Calculated properties

At the r2SCAN+rVV10 level, a surface O atom (bonded to Si, and to Ta of the adsorbate; 0.3 Å below the adsorbate-free surface's top heavy atom) beside the adsorbed product of the step O-TaCl4* + NH3 → O-TaCl3(NH2)* + HCl (earlier: TaCl5 binds at O-H and loses Cl as HCl) on (101)-oriented α-cristobalite SiO2 with a single-silanol surface concentration of 4.9 × 10¹⁴ cm⁻² (coverage 0.61 per nm²) (remark: the product may have lower forms) shows a bond length O-Si of 1.64 Å and a bond length O-Ta (to the adsorbate) of 1.90 Å.